ωB97M-V//ωB97X-D3(BJ) run on gas-phase dissociative ionization e⁻ + SiH3(OPh) → SiH3 + OPh⁺ + 2 e⁻ (remark: not checked against measurements) finished: thermochemical threshold energy at 0 K = 12.52 eV
r2SCAN-D4//ωB97X-D3(BJ) run on gas-phase dissociative ionization e⁻ + TeCl(SMe) → TeCl⁺ + SMe + 2 e⁻ (remark: not checked against measurements) finished: thermochemical threshold energy at 0 K = 10.99 eV
ωB97M-V//ωB97X-D3(BJ) run on gas-phase electron-impact dissociative ionization In(SH)3 + e⁻ → SH⁺ + In(SH)2 + 2e⁻ (remark: not checked against measurements) finished: thermochemical threshold energy at 0 K = 13.47 eV
ωB97M-V//ωB97X-D3(BJ) run on the gas-phase dissociative ionization e⁻ + Ta(OMe) → Ta⁺ + OCH3 + 2 e⁻ (remark: not checked against measurements; an atom's spin-orbit lowering may be too small) finished: thermochemical threshold energy at 0 K = 11.93 eV
PBE0-D3(BJ)//ωB97X-D3(BJ) run on gas-phase dissociative electron attachment e⁻ + Ga(OEt) → Ga + OEt⁻ (remark: not checked against measurements) finished: thermochemical threshold energy at 0 K = 2.41 eV
B2GP-PLYP-D3(BJ)//ωB97X-D3(BJ) run on electron-attachment-induced NH2 loss from gas-phase SnCl2(NH2)2 giving SnCl2(NH2)⁻ (remark: not checked against measurements) finished: thermochemical threshold energy at 0 K = -0.43 eV
ωB97M-V//ωB97X-D3(BJ) run on gas-phase dissociative electron attachment e⁻ + GaMeI2 → GaI2 + CH3⁻ (remark: not checked against measurements) finished: thermochemical threshold energy at 0 K = 2.92 eV
B2GP-PLYP-D3(BJ)//ωB97X-D3(BJ) run on gas-phase reaction e + CHF2CF2CH2F → CHF2CF2CHF + H⁺ + 2e, parent molecule: 1,1,2,2,3-pentafluoropropane (remark: this method's mean absolute error is over its lab check's limit) finished: thermochemical threshold energy at 0 K = 17.79 eV
r2SCAN-D4//ωB97X-D3(BJ) run on gas-phase dissociative electron attachment e⁻ + CF2=C=CF2 → C3F3 + F⁻, parent molecule: tetrafluoroallene (remark: not checked against measurements) finished: thermochemical threshold energy at 0 K = 1.65 eV
r2SCAN-D4//ωB97X-D3(BJ) run on gas-phase dissociative ionization e⁻ + BH2(NMe3) → BH(NMe3) + H⁺ + 2 e⁻ (remark: not checked against measurements; a ground state's spin is unsure) finished: thermochemical threshold energy at 0 K = 18.01 eV
PBE0-D3(BJ)//ωB97X-D3(BJ) run on the gas-phase dissociative electron attachment e⁻ + Hf(MeCp)Me → Hf(MeCp) + CH3⁻ (remark: not checked against measurements) finished: thermochemical threshold energy at 0 K = 3.13 eV
ωB97M-V//ωB97X-D3(BJ) run on H⁻ production by DEA to gas-phase InHF2 with InF2 as the neutral fragment (remark: not checked against measurements) finished: thermochemical threshold energy at 0 K = 2.18 eV
r2SCAN-D4//ωB97X-D3(BJ) run on gas-phase dissociative ionization e⁻ + Zn(NEtMe)2 → Zn(NEtMe)⁺ + NEtMe + 2 e⁻ (remark: not checked against measurements) finished: thermochemical threshold energy at 0 K = 9.89 eV
B2GP-PLYP-D3(BJ)//ωB97X-D3(BJ) run on gas-phase dissociative electron attachment e⁻ + EtCOOH → CH2C(O)OH⁻ + CH3, parent molecule: propionic acid (remark: not checked against measurements) finished: thermochemical threshold energy at 0 K = 1.87 eV
PBE0-D3(BJ)//ωB97X-D3(BJ) run on gas-phase DEA reaction SiH3(NC4H8) + e⁻ → SiH2(NC4H8)⁻ + H, ligand: pyrrolidino (remark: not checked against measurements) finished: thermochemical threshold energy at 0 K = 2.54 eV
B2GP-PLYP-D3(BJ)//ωB97X-D3(BJ) run on gas-phase DEA reaction SiHBr + e⁻ → SiBr⁻ + H (remark: not checked against measurements) finished: thermochemical threshold energy at 0 K = 1.69 eV
r2SCAN-D4//ωB97X-D3(BJ) run on gas-phase ion-pair formation e⁻ + AlMe(SiMe3) → AlMe⁺ + SiMe3⁻ + e⁻ (remark: not checked against measurements) finished: thermochemical threshold energy at 0 K = 8.43 eV
CCSD(T)//ωB97X-D3(BJ) run on the gas-phase dissociative electron attachment e⁻ + iPrOH → iPr⁻ + OH, parent molecule: isopropanol (remark: not checked against measurements) finished: thermochemical threshold energy at 0 K = 4.25 eV
PBE0-D3(BJ)//ωB97X-D3(BJ) run on gas-phase dissociative ionization e⁻ + AlH(NEtMe) → Al(NEtMe)⁺ + H + 2 e⁻ (remark: not checked against measurements) finished: thermochemical threshold energy at 0 K = 9.39 eV
r2SCAN-D4//ωB97X-D3(BJ) run on F⁻ production by DEA to gas-phase SiHFBrI with SiHBrI as the neutral fragment (remark: not checked against measurements) finished: thermochemical threshold energy at 0 K = 2.95 eV
CCSD(T)//ωB97X-D3(BJ) run on gas-phase dissociative ionization e⁻ + SiHMe3 → SiHMe2⁺ + CH3 + 2 e⁻ (remark: not checked against measurements) finished: thermochemical threshold energy at 0 K = 10.62 eV
CCSD(T)//ωB97X-D3(BJ) run on dissociative electron ionisation of an isolated BS molecule (products: B, S⁺, 2 e⁻) (remark: not checked against measurements) finished: thermochemical threshold energy at 0 K = 15.89 eV
ωB97M-V//ωB97X-D3(BJ) run on the gas-phase dissociative electron attachment e⁻ + PCl2(NEt2) → PCl2⁻ + NEt2 (remark: not checked against measurements) finished: thermochemical threshold energy at 0 K = 1.49 eV
r2SCAN-D4//ωB97X-D3(BJ) run on H⁻ production by DEA to gas-phase SiH2(OH) with SiH(OH) as the neutral fragment (remark: not checked against measurements) finished: thermochemical threshold energy at 0 K = 1.93 eV